DFT results

DFT-PBE gives Cd3HgZn2S6 (Cm) a formation energy of -0.6 eV/atom. DFT (r2SCAN) predicts that Ge₆NbW₂ (#21) (remark: doubtful: it includes the strain energy of another functional's geometry) has a formation energy of 0.0 eV/atom. DFT-PBEsol predicts that Cs2HgSe (Pm-3m) has a formation energy of -0.7 eV/atom. DFT (r2SCAN) predicts that C₂HfNb (#123) has a formation energy of -0.9 eV/atom. DFT-PBE gives CdO₆V₂ (#225) a formation energy of -1.8 eV/atom. PW91 gives Hg₂MgN₂ (#164) a formation energy of 0.3 eV/atom. DFT-PBE predicts that Ho₄Mn₇Sn₆ (#229) has a formation energy of -0.2 eV/atom. DFT-PBE predicts that HfSe₄V (#12) (remark: doubtful: it includes the strain energy of another functional's geometry) has a formation energy of -1.0 eV/atom.